Simulation summary

[optB88-vdW] RbTaF6 (rubidium hexafluorotantalate(V)) in Cmme, pressurized to 2.5 GPa (remark: doubtful): hole effective mass (harmonic mean over directions) = 3.899 mₑ
[PBEsol] MoW3O12 in I4mm, +2% (110) biaxial strain: volume = 14 Å3/atom
[r2SCAN] AlTlPAs in I4_1md, in the InAlPAs lattice: D(E) averaged from about 0.2 eV below to about 0.2 eV above EF = 0.311 states/eV per atom
[rSCAN] Pt2LaSrP2 in P-3m1, +2% (0001) biaxial strain: D(E) averaged from about 0.2 eV below to about 0.2 eV above EF = 0.210 states/eV per atom
[r2SCAN] Hg3S2Se in P6_3mc, +2% (0001) biaxial strain: computed energy gap = 0.0 eV
[r2SCAN] Hf2Si (dihafnium silicide) in I4/mcm: lattice constant a = 6.548 Å, lattice constant c = 5.168 Å, density = 11.54 g/cm3, mean NN distance = 2.720 Å, shortest center-to-vertex distance in the Si coordination polyhedron = 2.584 Å, maximum first-shell Si–neighbour separation r_max = 2.788 Å [experimental value: a = 6.48, c = 5.21 Å (tetragonal), density 11.685 g/cm³ (X-ray)]
[PET-OMat-S (machine-learned potential)] CoCu7 in I4/mmm: formation energy from the elements = 0.1 eV atom⁻¹
[DSH] Al4ZrGeO10 in Amm2: computed energy gap = 7.4 eV